Calculated properties

1. rhombohedral RbSr₂O₆At [R3̄]: PBEsol (remark: without LO-TO splitting) highest-frequency Γ mode without LO–TO splitting 644 cm^-1
2. tetragonal YScCu₂O₂Se₂ [P4mm]: HSEsol theoretical band gap 2.16 eV
3. tetragonal Zr₂N₂O [I4/mmm]: PBEsol (remark: without LO-TO splitting) highest-frequency Γ mode without LO–TO splitting 753 cm^-1
4. tetragonal Ta₅NbSi₂ [P4̄m2]: PET-MAD-S 1.6 (machine-learned potential) incompressibility 172 GPa
5. orthorhombic CuSi₂P₃ [Imm2]: PET-OMAD-S (machine-learned potential) (remark: without LO-TO splitting) highest-frequency Γ mode without LO–TO splitting 515 cm^-1
6. CrB-type YGe, ε_biax = +1.6% in the (001) plane: HSE06 theoretical band gap 0.00 eV [observed: unstrained YGe (Cmcm): band gap = 0 eV (metallic, no gap)]
7. tetragonal ScYInGa [P4mm]: MACE-MPA-0 (machine-learned potential) volume per atom 23.1 Å³ per atom
8. NbNiSi [P63mc]: PBEsol formation energy from the elements -0.63 eV/atom
9. hexagonal ZrSiC₂ [P6₃mc]: PET-OMat-S (machine-learned potential) formation energy from the elements 0.03 eV/atom
10. K2AuBr4 [P4/mmm]: MACE-MPA-0 (machine-learned potential) isotropic shear modulus μ (Hill approximation) 5.15 GPa, VRH Young's modulus 13.21 GPa, single-crystal elastic constant C11 22.47 GPa, single-crystal elastic constant C12 2.85 GPa, single-crystal elastic constant C13 5.69 GPa, single-crystal elastic constant C33 17.96 GPa
11. RbTlS5 [Cm]: MACE-MPA-0 (machine-learned potential) (remark: doubtful: it relaxed to a cell whose proportions differ from the given one's by over 8%) incompressibility 6 GPa
12. tetragonal NbPt [P4/mmm]: vdW-DF3-opt2 density of electronic states g(E) within roughly 0.2 eV on either side of the Fermi level 0.608 states/eV per atom, avg. Fermi velocity vF 6.150 10⁵ m/s